Calculated properties

rev-vdW-DF2 run on loss of one H atom from adsorbed HfHCl2 to the Hf/N-terminated HfN(100) surface, leaving HfCl2* and H* finished: stretched Hf-H bond length in the TS geometry (bond breaking) = 3.31 Å, TS imaginary mode frequency with a frozen slab (absolute value) = 335 1/cm, net Bader charge of the adsorbate at the transition state = -0.83 e, zero-point energy correction to the forward activation energy = -0.06 eV